Computed values

compound	space group	case	lab value	functional	result
Bi3Mg2Br4	P3	no spin	-	r²SCAN+rVV10	crystal density 5.80 g cm⁻³; energy of cohesion 3.01 eV/atom
Mn2SnO6	P42/mnm, tetragonal	-	-	DFT-r2SCAN	crystal density 5.91 g cm⁻³; formation energy ΔEcp relative to the most competing phases 54 meV/atom; energy of cohesion 4.88 eV/atom
Co8AlTi3TcSi16O51	P1	-	-	r²SCAN+U+rVV10	crystal density 2.81 g cm⁻³; formation energy ΔEcp relative to the most competing phases 94 meV/atom
Cs2SnF4	Aea2, orthorhombic	spin polarization neglected	-	DFT-r2SCAN	crystal density 4.30 g cm⁻³; energy of cohesion 3.89 eV/atom
Ti8Mo3N12	C2/m, monoclinic	-	-	DFT-r2SCAN	crystal density 6.15 g cm⁻³; formation energy ΔEcp relative to the most competing phases 58 meV/atom; energy of cohesion 6.34 eV/atom; N(EF) 0.35 per eV per atom
Ni4PdPtIr2O16	Cmm2	-	-	DFT-r2SCAN	crystal density 8.07 g cm⁻³; formation energy ΔEcp relative to the most competing phases 47 meV/atom; energy of cohesion 4.47 eV/atom; N(EF) 0.46 per eV per atom
lithium perrhenate	P42/nmc, tetragonal	-	LiReO4 (P-1): density 4.81 g/cm³	DFT-r2SCAN	crystal density 4.82 g cm⁻³; formation energy ΔEcp relative to the most competing phases 25 meV/atom; energy of cohesion 5.39 eV/atom
CsRbSiTe3	C2/m, monoclinic	-	-	r²SCAN+rVV10	crystal density 4.15 g cm⁻³; formation energy ΔEcp relative to the most competing phases 12 meV/atom
RbAg7Bi8F32	P4/mmm, tetragonal	-	-	r²SCAN0	crystal density 7.05 g cm⁻³; formation energy ΔEcp relative to the most competing phases 24 meV/atom
Nb4W4CuHg	C2/m, monoclinic	-	-	DFT-r2SCAN	crystal density 13.48 g cm⁻³; energy of cohesion 6.17 eV/atom; N(EF) 0.507 per eV per atom
BiBeO(PO4)	P31, trigonal	-	-	DFT-r2SCAN	crystal density 5.87 g cm⁻³; formation energy ΔEcp relative to the most competing phases 40 meV/atom; energy of cohesion 5.21 eV/atom
RbK2NaMg6Sn2O12	Cmcm	-	-	r²SCAN+rVV10	crystal density 4.53 g cm⁻³; formation energy ΔEcp relative to the most competing phases 59 meV/atom; energy of cohesion 4.72 eV/atom
Ta14S29	P1, triclinic	-	-	r²SCAN+rVV10	crystal density 6.50 g cm⁻³; formation energy ΔEcp relative to the most competing phases 47 meV/atom; energy of cohesion 5.93 eV/atom; N(EF) 0.33 per eV per atom
Fe2PtSi	F-43m, cubic	-	-	DFT-r2SCAN	crystal density 10.94 g cm⁻³; formation energy ΔEcp relative to the most competing phases 88 meV/atom; energy of cohesion 5.23 eV/atom; N(EF) 0.36 per eV per atom
ScMoO4	Pbcn	-	-	r²SCAN+U	crystal density 4.92 g cm⁻³; formation energy ΔEcp relative to the most competing phases 37 meV/atom
PdGe7V16O48	P-1, triclinic	-	-	r²SCAN+U	crystal density 4.98 g cm⁻³; formation energy ΔEcp relative to the most competing phases 51 meV/atom
MnNb3O6	C2/m, monoclinic	-	-	DFT-r2SCAN	crystal density 6.05 g cm⁻³; formation energy ΔEcp relative to the most competing phases 28 meV/atom; energy of cohesion 6.48 eV/atom
Ta3Si	Cmcm, orthorhombic	-	Ta3Si (PTi3 type, P42/n): density 14.11 g/cm³	DFT-r2SCAN	crystal density 14.05 g cm⁻³; formation energy ΔEcp relative to the most competing phases 45 meV/atom; energy of cohesion 7.57 eV/atom; N(EF) 0.43 per eV per atom
cubic cadmium selenide	F-43m, cubic	-	density 5.674 g/cm³ (sphalerite); CdSe (P63mc): cohesive energy 2.359 eV per atom (atomization energy per formula unit)	r²SCAN+rVV10	crystal density 5.60 g cm⁻³; formation energy ΔEcp relative to the most competing phases -376 meV/atom; energy of cohesion 2.74 eV/atom
rorisite (calcium chloride fluoride)	P4/nmm, tetragonal	-	-	DFT-r2SCAN	crystal density 3.06 g cm⁻³; formation energy ΔEcp relative to the most competing phases -28 meV/atom; energy of cohesion 4.94 eV/atom
Hg3Zn3Se4S2	Fdd2, orthorhombic	-	-	r²SCAN+rVV10	crystal density 6.71 g cm⁻³; formation energy ΔEcp relative to the most competing phases 49 meV/atom; energy of cohesion 2.56 eV/atom
Sb2SeS2	R-3m	-	-	r²SCAN+rVV10	crystal density 5.07 g cm⁻³; formation energy ΔEcp relative to the most competing phases 76 meV/atom; energy of cohesion 3.12 eV/atom
BaHgSe2	Cmc21, orthorhombic	-	-	DFT-r2SCAN	crystal density 6.30 g cm⁻³; formation energy ΔEcp relative to the most competing phases 13 meV/atom; energy of cohesion 3.24 eV/atom
LiThCu4	P63mc	-	-	DFT-r2SCAN	crystal density 8.77 g cm⁻³; formation energy ΔEcp relative to the most competing phases -12 meV/atom; energy of cohesion 3.99 eV/atom; N(EF) 0.53 per eV per atom